Compound	Method	Si-F bond length in the transition state (breaking bond) [angstrom]	Transition-state imaginary-mode wavenumber with immobile slab atoms, sign dropped [cm-1]	Bader charge on the adsorbate in the transition state (net) [e]	Zero-point vibrational energy correction to the forward reaction barrier [eV]
SiF2CH3* → SiFCH3* + F* on the Si-terminated Mo5Si3(110) surface	rev-vdW-DF2	2.04	13	-0.57	-0.02